First-principles data

Compound, Space group, Theory, Mean separation ⟨d⟩ between iron and its 12 closest neighbors [Å], Mean separation ⟨d⟩ between cobalt and its 12 closest neighbors [Å]
Ni₃Pt₆CoFe₂, C2/m, r2SCAN, 2.672, 2.673